Simulation summary

tetragonal TiNi2Si3 (No. 139), (101) face, 7.3 Å film / r2SCAN+rVV10 (remark: doubtful: it includes the strain energy of another functional's geometry) / surface energy γ: 2.17 J m⁻²
trigonal RbCrS2O8 (No. 147) / LDA+U / largest on-site spin moment: 2.849 μB
monoclinic PbAl2TiO6 (No. 15), (001) face, 11.1 Å film / HSE06 hybrid DFT / mean nearest-neighbour distance: 1.850 Å / film thickness t from the outermost nuclear positions: 9.655 Å / minimum interatomic distance: 1.724 Å
orthorhombic Sn3SiO8 (No. 71) / r2SCAN meta-GGA / theoretical E_g: 2.25 eV
orthorhombic Co3PdPtNi3 (No. 69) / DFT (PBEsol) / mean atomic volume: 11.6 Å³ per atom
rhombohedral Co2Cu2Al (No. 166) / EAM (force field) / mean atomic volume: 12.3 Å³ per atom
trigonal HfZrNb2N4 (No. 156), substitutional W on the Nb site (W_Nb) (site 1 of 2), 1 in 8 / HSE06 hybrid DFT / substitution energy: 2.44 eV
chalcopyrite AgInSe2 (No. 122), (110) face, 4.3 Å film / HSE06 hybrid DFT / ionization energy: 6.52 eV